DFT-LDA run on ZrMoN2 (space group P-3m1) finished: N(E) within ~0.2 eV of EF = 0.352 states/eV per atom
PBE+U run on RbCu2FeO3 (space group Pnma) finished: largest atomic spin magnetic moment = 3.650 μ_B
DFT (PBE) run on SnSi3C4 (space group Amm2) finished: hole effective mass (harmonic mean over directions) = 0.458 m₀
r2SCAN meta-GGA run on ScTeCl, 2D slab finished: hole effective mass (harmonic mean over directions) = 1.654 m₀